When α-lithamide (I-4, no. 82) is calculated with r2SCAN meta-GGA, the EFG tensor eigenvalue Vzz for N is -7.25 ×10²¹ V/m², the asymmetry parameter of the electric field gradient at N is 0.86, the N NQCC (absolute value) is 3.58 MHz and the highest pure quadrupole resonance frequency of nitrogen is 3.46 MHz. We ran r2SCAN meta-GGA on the 193Ir Mössbauer spectrum of V2CoIr9 (P4/mmm) and found that its average Mössbauer isomer shift (IS) referenced to iridium metal is 0.61 mm/s.